| Crystal | Space group | Theory | Magnetization M [Bohr magnetons per atom] |
|---|---|---|---|
| ordered Na₀.₂₅Li₀.₇₅Cl | I4̄2m | r²SCANh | 0.00 |
| Sr₃Fe₄O₁₂ | R3m | DFT (r2SCAN) | 0.00 |
| HfNiBC | Pm | DFT (r2SCAN) | 0.00 |
| CsAgF₅ | P4/mmm | DFT (r2SCAN) | 0.00 |
| Na₇Cu₄As₄ | Pm | DFT (r2SCAN) | 0.00 |
| Fe₇V₃O₁₆ | Cm | r²SCAN+U | 0.81 |
| Gd₂FeAl₃ | R3̄m | DFT (r2SCAN) | 2.11 |
| LaNi₂Ge₂ | P4/nmm | DFT (r2SCAN) | 0.00 |
| RbNi₃AlO₈ | Cm | r²SCAN+rVV10 | 0.00 |
| Cs4CoO2Te | Cmmm | DFT (r2SCAN) | 0.00 |
| gamma-anhydrous calcium sulfate | P6₄22 | DFT (r2SCAN) | 0.00 |
| UVSe3 | Pnma | DFT (r2SCAN) | 1.00 |
| OsIrB₂ | Pmm2 | DFT (r2SCAN) | 0.00 |
| PtCOCl₂ | P1̄ | r²SCAN+D4 | 0.00 |
| LiMgPS4 | I-4 | DFT-PBE | 0.00 |
| RbPt₄P | P3m1 | DFT (r2SCAN) | 0.00 |
| Mg2TaO3(BO3) | Cmcm | DFT (r2SCAN) | 0.00 |
| FeCoB | P4/mbm | DFT (r2SCAN) | 1.24 |
| Th4Pd5Bi | Immm | DFT-PBE | 0.00 |
| Cd₂ZrF₈ | I4̄2m | r²SCAN0 | 0.00 |
| KTi₄CO₄ | R3̄m | DFT (r2SCAN) | 0.00 |
| MnFe₂P₆ | Pnnm | DFT-PBE | 0.11 |
| NO₃I | P2₁2₁2₁ | r²SCAN+rVV10 | 0.00 |
| TiAs₂SeS₄ | C2 | vdW-DF-cx | 0.00 |